Calculated properties

| Formula | Space group | Functional | Intrinsic resistivity at 300 K [micro-ohm cm] |
|---|---|---|---|
| CaLa2AlO | P4/mmm | PBEsol | 31.5 |